Computed values

In2GaAl3Sb6 (space group Cm)
functional: PBEsol+D3
remark: doubtful: it includes the strain energy of another functional's geometry
formation enthalpy: -0.09 eV per atom

AlW2(0 0 1) slab (space group Fmmm), 6.5 Å film
functional: BLYP
remark: doubtful: it includes the strain energy of another functional's geometry
specific surface energy: 2.83 J/m^2

ordered Mg0.5Zn0.5Se(11-20) slab (space group P3m1), 4.1 Å film
functional: PBE
electron affinity (EA): 3.33 eV

Nb4C3 (space group R-3m), (11-20) surface, 7.8 Å film
functional: MEAM (force field)
specific surface energy: 2.51 J/m^2

orthorhombic silicon phosphide, nanosheet, 1 layer
functional: optB88-vdW
electron affinity (EA): 4.06 eV

InSbSTe2 (space group R3m), nanosheet, 2 layers
functional: PBE+D3(BJ)
cleavage energy: 0.41 J/m^2

WTeO6(10-10) slab (space group R-3), 5.9 Å film
functional: PBE
VBM depth below vacuum: 8.34 eV

NiAs-type titanium monosulfide
functional: r2SCAN
electronic DOS in a window of about ±0.4 eV centered on the Fermi energy: 0.612 states/eV per atom

InGaSb2 (space group C222)
functional: PBEsol
calculated bandgap energy: 0.00 eV
experimental value: Ga0.5In0.5Sb (alloy, F-43m): band gap = 0.34 eV

ordered In0.5Al0.5N (space group P3m1)
functional: PBE
calculated bandgap energy: 0.97 eV
experimental value: In0.5Al0.5N (alloy, wurtzite, P63mc): optical gap = 2.56 eV (film, sputtered on sapphire, degenerate n-type 10^20-10^21 cm-3, Burstein-Moss shifted)

WMo5(1 0 0) slab (space group P2/m), 10.8 Å film
functional: LDA
remark: doubtful: it includes the strain energy of another functional's geometry
specific surface energy: 3.59 J/m^2

PtNiGeSi(1 1 0) slab (space group Pmm2), 9.5 Å film
functional: PBE
electron work function: 4.79 eV

InGaNAs(11-20) slab (space group R3m), 5.6 Å film
functional: PBE+D3(BJ)
VBM depth below vacuum: 4.69 eV

α-molybdenum disilicide(0 0 1) slab, 15.7 Å film
functional: PBE
electron work function: 4.48 eV
experimental value: MoSi2 (I4/mmm): work function = 4.5 eV (approximate mid-value of reported values)

IrRu2NiGe2(0 0 1) slab (space group P-4m2), 18.7 Å film
functional: MACE-MPA-0 (machine-learned potential)
specific surface energy: 1.56 J/m^2

In2GaAlN4(11-20) slab (space group P3m1), 5.1 Å film
functional: HSE06@PBE
VBM depth below vacuum: 6.02 eV

Pb3CdSn2Te3Se3 (space group Amm2)
functional: PBEsol
formation enthalpy: -0.38 eV per atom

cubic antiperovskite Ba3NBi
functional: PET-MAD-S 1.6+D3(BJ) (machine-learned potential)
volume: 32.9 A^3/atom

AlGa3N4 (space group P3m1), S substituting for N (site 4 of 4), 1 in 16
functional: PBE+D3(BJ)
remark: doubtful: it includes the strain energy of another functional's geometry
substitution energy E_sub: 2.10 eV

Na3Au (space group Fm-3m)
functional: PET-OMat-S (machine-learned potential)
formation enthalpy: -0.19 eV per atom

TiMoS4 (space group P-6m2), neutral antisite S on the Ti sublattice (S_Ti), 24-atom cell
functional: rev-vdW-DF2
electronic DOS in a window of about ±0.4 eV centered on the Fermi energy: 0.096 states/eV per atom

ScMnSi (space group P-62m), As replacing Si (As_Si) (next to 3 Mn and 6 Sc), 11.1% As
functional: PBE
electronic DOS in a window of about ±0.4 eV centered on the Fermi energy: 0.557 states/eV per atom
spin polarisation near the Fermi level: -20.71 %
net spin magnetization integrated over the cell: 18.82 μ_B
maximum site-projected spin moment: 2.557 μ_B

In2Ga3BN6 (space group P-6)
functional: MACE-MPA-0 (machine-learned potential)
remark: doubtful: it includes the strain energy of another functional's geometry
formation enthalpy: 0.00 eV per atom

KNaNiF6 (space group F-43m)
functional: MS2
remark: doubtful
harmonic average of the effective mass of holes over crystal directions: 3.918 m0